When the gas-phase dissociative electron attachment e⁻ + FeCpCl(CO)2 → FeCl(CO)2⁻ + Cp is calculated with B2GP-PLYP-D3(BJ)//ωB97X-D3(BJ) (remark: not checked against measurements; the double hybrid and the other functionals disagree), the thermochemical onset at 0 K is 1.41 eV.